Computed values

crystal; space group; system; functional; remark; surface energy [J/m2]
(111) In₂Th₆O surface; Fm3̄m; -; DFT-r2SCAN; -; 0.9
Ti3P; P42/n; (111) surface; DFT-r2SCAN; -; 2.1
(100) L10 NiCo surface; -; -; DFT-r2SCAN; -; 2.7
(101̄0) PtHf₆Sb₂ surface; P6̄2m; -; DFT-r2SCAN; -; 1.7
(011) SnInPd₄ surface; Pmc2₁; -; DFT-r2SCAN; -; 1.3
(100) Sr₂SiB₂O₇ surface; P4̄2₁m; -; DFT-r2SCAN; -; 0.7
(110) Ga₆ZnGeP₈ surface; P4̄2m; -; DFT-r2SCAN; -; 0.9
(001) NbTi₂AgTe₆ surface; C2/m; -; DFT-r2SCAN; perhaps lowered by a distortion; 0.2